DFT results

Crystal; Space group; System; Theory; QTAIM atomic charge of Si in the ground state [e]; Bader charge difference Δq of Si (defective minus pristine crystal) [e]
α-quartz SiO2; P3221; Zr on Si's site next to interstitial H, charge +1, atom: Si with 4 O at 1.58 to 1.70 Å, 2.3 Å from the defect; r2SCAN; 3.22; -0.01